Calculated properties

DFT-HSE06 predicts that an interstitial P atom in ordered Hf0.5Zr0.5O2 [No. 4] (atomically ordered alloy) (remark: the guest may have taken a host atom's site; this charge state isn't settled) has a distance between P and its nearest neighbor Hf in the -5 charge state of 2.42 Å. HSE06 (relaxed in HSE06) gives the fluorine-on-oxygen substitutional defect in amorphous indium-gallium-zinc oxide (In:Ga:Zn molar ratio of 1:4:1) (O site, d(Ga–O) = 1.81, 1.91 Å and d(In–O) = 2.12 Å in the defect-free cell) (remark: a learned potential made the glass; not checked against measurements; one site in one model) a Fermi level, counted upwards from the conduction band minimum, at which the ion takes two electrons and parts into a neutral O vacancy and a distant ion (charge +1) of 0.59 eV. r2SCAN+rVV10 gives a single Mo adatom on Al(111) with Ge in a quarter of its top layer (remark: the adatom is metastable, as it's lower once it enters or rearranges the surface; functionals disagree on its spin; the added element's arrangement is assumed) an energy change on exchange with a top-layer atom of -2.334 eV. DD-PBE0 predicts that substitutional Cl on the O site in amorphous Ga-Zn-O (Ga:Zn = 2:1) (O site, original bond lengths Ga–O 1.94 Å, Zn–O 1.97 Å, Zn–O 1.98 Å, Ga–O 2.13 Å) (remark: a learned potential made the glass; not checked against measurements; one site in one model) has a Fermi level, counted upwards from the conduction band minimum, at which the ion takes two electrons and parts into a neutral O vacancy and a distant ion (charge +1) of -0.61 eV. PBEsol ΔSCF on r2SCAN+rVV10 geometries gives a surface Ta atom (bonded to 5 N, and to Cl of the adsorbate; 0.7 Å below the adsorbate-free surface's top heavy atom; one of 2 alike) beside intact adsorbed MoCl5 on distorted, bare (100) slab of cubic TaN (at a coverage of 0.65/nm²) (remark: its lab check passed, but had no case like this; the thin slab distorts; the surface is metastable, as it has a lower form; may be in another magnetic state; the slab is probably too thin, so it may be 0.4 eV off; its calibration, in a metal, may not carry over) a Ta 4f7/2 core-level binding energy (CLBE, Fermi-level reference, aligned to one measured peak) of 23.87 eV. DFT (LDA) predicts that a bilayer of BiTeBr (Te-Bi-Br from the bottom) in AbC BcA stacking (stacking listed bottom to top, anions in uppercase) (remark: not checked against measurements) has a VBM energy with the top-side vacuum level set to zero of -6.550 eV and an E_CBM w.r.t. the vacuum above the top surface of -5.518 eV. LAK on r2SCAN geometries predicts that an O atom (bonded to 4 Zn; 2.11 Å from the defect) at interstitial H (charge -1; as a hydroxyl; nearest metals Zn at 2.3 Å, Zn at 2.3 Å, Zn at 2.4 Å, Zn at 2.4 Å and Zn at 2.5 Å) in amorphous gallium zinc oxide with an atomic Ga:Zn ratio of 1:5 (remark: such values missed their lab check; a learned potential made the glass; it may ionize in a larger cell; metals trap two of the electrons, and in HSE06 such forms are almost never as stable as charge +1; includes a lasting rearrangement of the glass) has a ¹⁷O quadrupole coupling C_Q (eQV_zz/h) of 2.05 MHz. DFT-HSE06 gives interstitial H in non-crystalline In-Mg oxide of metal ratio In:Mg = 5:1 (remark: a learned potential made the glass; not checked against measurements) a standard deviation over sites of the lowest single-hop barrier for proton transfer to another O, charge +1 of 0.17 eV. r2SCAN+rVV10 on rev-vdW-DF2 geometries predicts that an ordered monolayer of the sulfonic acid C18H38O3S (R-SO3H → RSO3* + H*, R = octadecyl, H* on a surface anion) on bare hexagonal La2O3(0001) (4.99 molecules per nm², 2 per cell) (remark: this kind of calculation missed its lab check; such changes were mostly too negative; includes a rearrangement of the surface) has a coating-induced vacuum level shift without band bending of -0.01 eV. r2SCAN+rVV10 gives a Ti atom occupying a Sb lattice site in orthorhombic Sb2Se3 (4c site, 5-fold coordinated by selenium, average site–Se distance 2.84 Å) (remark: a lower state may be missing; the spin is unsure; this charge state isn't settled) an on-site magnetic moment of Ti in the 0 charge state, integrated over the PAW sphere of 0.87 μB and an on-site magnetic moment of Ti in the -2 charge state, integrated over the PAW sphere of 0.85 μB. transition-state theory on HSE06-D3(BJ)//r2SCAN+rVV10 predicts that the reaction Ge2H6(g) + H* → GeH3* + GeH4(g) (exchange with a surface group; the molecule's Ge atom gives one of its own H atoms to the leaving group, and takes the surface's) at a surface Si atom that is rebonded to a step on hydrogen-terminated Si(001)-2×1 surface with SB steps in the rebonded configuration (4.73 nm² surface cell) (remark: not checked against measurements) has a lg(k/s⁻¹), adsorbed state → TS, at 800 °C of 6.2 and a lg(k/s⁻¹), adsorbed state → TS, at 1000 °C of 7.4. DD-r2SCAN gives a complex of an In atom occupying a Hf lattice site and an interstitial H atom in baddeleyite-type HfO2 (spin-polarized, total moment 0 μB at charge state 0 and 1 μB at charge state -1) (remark: one charge is never the lowest (negative U)) a (0/-1) thermodynamic transition level above the valence band edge of 6.13 eV and a (0/-1) thermodynamic transition level below the conduction band edge of 0.45 eV. rev-vdW-DF2 gives CF3C(O)CO(a) → CF3CO(a) + CO(a) on the iridium (100) surface a length of the breaking C-C bond at the TS of 1.83 Å, a magnitude of the TS imaginary frequency with the slab atoms held fixed of 459 cm^-1, a q_Bader(ads) at the TS of -0.63 e and a zero-point energy contribution to the forward activation barrier of -0.05 eV. DFT-HSE06 gives a Mo atom occupying a Si lattice site in CN4Si2 [No. 41] a distance between Mo and its nearest neighbor N in the +2 charge state of 1.81 Å, a Mo displacement from the ideal lattice site, charge state +2 of 0.05 Å, a distance between Mo and its nearest neighbor N in the +1 charge state of 1.87 Å, a Mo displacement from the ideal lattice site, charge state +1 of 0.15 Å, a distance between Mo and its nearest neighbor N in the 0 charge state of 1.91 Å and a Mo displacement from the ideal lattice site, charge state 0 of 0.27 Å. harmonic transition-state theory on optB88-vdW//rev-vdW-DF2 predicts that the reaction Ti(N(CH3)2)3(Cp)* → Ti(N(CH3)2)3* + (Cp)* on Si-terminated C54-TiSi2(111) precovered with 17.6 Ti per nm² (surface cell area 1.82 nm²) (remark: the same calculation in rev-vdW-DF2 missed its lab check on clean surfaces' barriers; the program warned about an electronic state; may be too fast, as any rise to the separated fragments isn't counted) has a log10 of the probability of reaction per surface impingement from the gas at 300 °C of 0.0. HSE06 on r2SCAN+rVV10 geometries gives polar orthorhombic (Pca21) ZrO2 with uncompensated vacancies on 3.12% of the O sites ((111) film at +2% biaxial strain, Zr32O62 cell, uniform polarization reversal with oxygen crossing the cation planes, through Pbcm) (remark: not checked against measurements) a ΔEsw (switching barrier) of 173.5 meV per formula unit. DFT-PBEsol predicts that Pd_i migration in rutile O2Sn [No. 136] (path: the lowest for long-range travel along one line, charge +2) (remark: not checked against measurements) has a lowest principal value of the migration dipole tensor, P_saddle − ⟨P_ground⟩ with the ground state averaged over its orientations (positive when it dilates the lattice) of -2.7 eV, an intermediate principal value of the saddle-point elastic dipole tensor relative to the orientation-averaged ground state (positive = expansive) of 0.0 eV and a ΔP_max, largest principal elastic dipole of the transition state after subtracting the orientation-averaged ground-state dipole (positive for dilatation of the crystal) of 0.0 eV. r2SCAN on r2SCAN+rVV10 geometries predicts that a surface Ga atom (bonded to 3 N, and to F of the adsorbate; 0.1 Å below the adsorbate-free surface's top heavy atom) beside intact adsorbed BF3 on clean GaN(10-10) surface (at a coverage of 1.01/nm²) (remark: partly dissociated, with a bond stretched by over 18%) has a Bader atomic charge q(Ga) in the electronic ground state of 1.68 e and a Ga Bader charge (core-hole state, incl. hole charge) of 2.00 e. DFT-PBEsol predicts that the non-close-packed step running along [1-100] on the (0001) surface of Ti [No. 194] (vicinal (11-29), 6.5 Å terraces, step height 1 ML, no reconstruction, avg. of 2 alternating steps, avg. over Ti sites with CN = 9 for r_cut = 3.41 Å) has an atomic shift from the bulk-truncated position perpendicular to the vicinal plane (positive toward the vacuum) of 0.02 Å, a mean bond-length relaxation (d − d_bulk)/d_bulk of 0.0 % and an occupied d-band center relative to the Fermi level of -1.08 eV. HSE06 ΔSCF on r2SCAN+rVV10 geometries gives a surface O atom (bonded to H and Ga, and to In of the adsorbate; level with the adsorbate-free surface's top heavy atom) beside the adsorbed product of the step O-H* + InMe3 → O-InMe2* + CH4 on (110) surface of GaAs with one OH group bound to each outermost gallium atom and one hydrogen atom to each outermost arsenic atom (at a coverage of 0.74/nm²) (remark: its lab check passed, but had no case like this; the surface is metastable, as it has a lower form; the product may have lower forms) an O 1s core-level binding energy (CLBE, from the surface's pre-adsorption vacuum level, aligned to one measured peak) of 536.56 eV. B2GP-PLYP-D3(BJ)//ωB97X-D3(BJ) predicts that the gas-phase dissociation W(CO)5(PMe3) → W(CO)4(PMe3) + CO (remark: not checked against measurements) has a 0 K bond dissociation energy of 2.10 eV. r2SCAN+rVV10 gives wurtzite Zn0.67Mg0.33O with aluminum substituted on 4.17% of cation sites and a compensating cation-vacancy concentration of 2.08% of cation sites (stress-free, one Zn29Mg16Al2O48 SQS, homogeneous ferroelectric reversal along the path through the layered-hexagonal nonpolar reference) (remark: not checked against measurements) a ΔEsw (switching barrier) of 39.3 meV per formula unit and an energy difference between the reversed and initial states at fixed dopant positions of -2.0 meV per formula unit. r2SCAN+rVV10 gives the band of the scissor of OH2 bonded to Mg (one mode per cell) at the reacting site before the step Mg-O-H* + HfCl4 → Mg-O-HfCl3* + HCl (earlier: MgCp2 binds at O-H and loses Cp as CpH, then H2O replaces the grafted group's Cp with OH, releasing CpH) on α-cristobalite SiO2(101) with a single-silanol density of 4.9 nm⁻² (cell area 1.6 nm²) (remark: such values missed their lab check in r2SCAN+rVV10; other bonds also changed, which the equation doesn't show) a band position (harmonic approximation) of 1624 cm^-1 and a harmonic frequency with H replaced by D of 1188 cm^-1. r2SCAN+rVV10 predicts that EtSH adsorbed on fluorinated monoclinic ZrO2(001), with 7.5 bridging F per nm² (molecularly adsorbed at 0.93 per nm²) has a shortest bond from adsorbate S to surface Zr of 2.79 Å, a shortest H-bond distance r(H···O), adsorbate S-H donor of 2.05 Å and a largest adsorption-induced change in S-H bond length of 0.011 Å.